electron-induced dipolar dissociation of gaseous CoI2 into I⁻ and CoI⁺ by ωB97M-V//ωB97X-D3(BJ) (remark: not checked against measurements) → thermochemical onset at 0 K 8.21 eV
ordered Hf0.5Zr0.5O2 (Pc), hydrogen interstitial migration, an ordered alloy, path: the lowest for long-range travel within one plane, charge +1 by r2SCAN (remark: not checked against measurements) → migration energy ΔEm 0.84 eV